Compound & System & Functional & Remark & Result \\
\hline
the reaction Al(N(CH3)2)2(CH3)* → Al(N(CH3)2)(CH3)* + N(CH3)2* on Al-terminated γ-TiAl(110) & - & harmonic transition-state theory on optB88-vdW//rev-vdW-DF2 & the same calculation in rev-vdW-DF2 missed its lab check on barriers & log10(k_f/s⁻¹) at 200 °C 5.3; log10(k_f/s⁻¹) at 300 °C 6.7; log10(k_f/s⁻¹) at 400 °C 7.7; log10(k_rev/s⁻¹) at 300 °C, per site at unit coverages 6.4; log10 of the reactive sticking coefficient at 300 °C 0.0 \\
elementary step Ru(CH2C(CH)CH2)(ads) → Ru(ads) + CH2C(CH)CH2(ads) on the Ru(10-15) surface & - & harmonic transition-state theory on RPBE//rev-vdW-DF2 & the barrier may be too low, as DFT didn't follow the whole path & log10(k_f/s⁻¹) at 200 °C 7.1; log10(k_f/s⁻¹) at 300 °C 8.2; log10(k_f/s⁻¹) at 400 °C 8.9; log10(k_rev/s⁻¹) at 300 °C, per site at unit coverages 6.2 \\
reaction Rh(EtCp)(cod)* → Rh(cyclo[CH2CH2CHCHCH2CHCHCH])(EtCp)* + H* on Rh(111) & cod: 1,5-cyclooctadiene & harmonic transition-state theory on rev-vdW-DF2 & this method missed its lab check on barriers & log10(k_f/s⁻¹) at 200 °C 7.1; log10(k_f/s⁻¹) at 300 °C 8.1; log10(k_f/s⁻¹) at 400 °C 8.8; log10(k_rev/s⁻¹) at 300 °C, per site at unit coverages -7.9; log10 of the reactive sticking coefficient at 300 °C 0.0 \\
Ta(NH2)Cl2* + H* → Ta(NH2)Cl* + HCl* on the N-terminated ε-TaN(10-11) surface & - & harmonic transition-state theory on rev-vdW-DF2 & this method missed its lab check on barriers; a much lower path may exist; the saddle is mainly another motion than the bond's breaking; a reactant or product has no intact minimum & log10(k_f/s⁻¹) at 200 °C, per site at unit coverages -19.2; log10(k_f/s⁻¹) at 300 °C, per site at unit coverages -13.3; log10(k_f/s⁻¹) at 400 °C, per site at unit coverages -9.1 \\
the reaction SiCH3* → CH3* + Si* on Si-terminated NbSi2(10-12) & - & harmonic transition-state theory on optB88-vdW//rev-vdW-DF2 & the same calculation in rev-vdW-DF2 missed its lab check on barriers; the surface itself rearranges & log10(k_f/s⁻¹) at 200 °C -5.1; log10(k_f/s⁻¹) at 300 °C -2.0; log10(k_f/s⁻¹) at 400 °C 0.2; log10(k_rev/s⁻¹) at 300 °C, per site at unit coverages 0.3 \\
SiF2N(CH3)2_ads → N(CH3)2_ads + SiF2_ads step on the Ru/Si-terminated surface of CsCl-type RuSi(110) & - & harmonic transition-state theory on rev-vdW-DF2 & this method missed its lab check on barriers & log10(k_f/s⁻¹) at 200 °C 2.6; log10(k_f/s⁻¹) at 300 °C 4.6; log10(k_f/s⁻¹) at 400 °C 6.0; log10(k_rev/s⁻¹) at 300 °C, per site at unit coverages 11.0 \\
the reaction O3* → O2* + O* on Ir(111) precovered with 1.2 (MeCp) per nm² & 1.61 nm² cell & harmonic transition-state theory on RPBE//rev-vdW-DF2 & an adsorbed state may be short-lived; it may split as it lands; no saddle, as the path falls straight to the products & log10(k_f/s⁻¹) at 200 °C 11.5; log10(k_f/s⁻¹) at 300 °C 11.6; log10(k_f/s⁻¹) at 400 °C 11.6 \\
the reaction Mo((CH3)3CN)2(N(CH3)2)2* + H* → Mo((CH3)3CN)2(N(CH3)2)* + HN(CH3)2* on Mo/N-terminated β-Mo2N(001) & - & harmonic transition-state theory on RPBE//rev-vdW-DF2 & the program warned about an electronic state; the saddle is only one stage's, and another may be higher; DFT didn't follow the whole path & log10(k_f/s⁻¹) at 200 °C, per site at unit coverages -4.6; log10(k_f/s⁻¹) at 300 °C, per site at unit coverages -1.4; log10(k_f/s⁻¹) at 400 °C, per site at unit coverages 0.7; log10(k_rev/s⁻¹) at 300 °C, per site at unit coverages -8.3 \\